Computed values

HISS gives the (110) surface of IrCoPtAl in P4mm (7.8 Å film) (remark: doubtful: it includes the strain energy of another functional's geometry) a surface energy per unit area of 2.3 J/m².
SevenNet-0 (machine-learned potential) predicts that the (11-20) surface of Ga2ZnPdSc4 in R-3m (d_slab = 7.0 Å) has a surface energy per unit area of 1.0 J/m².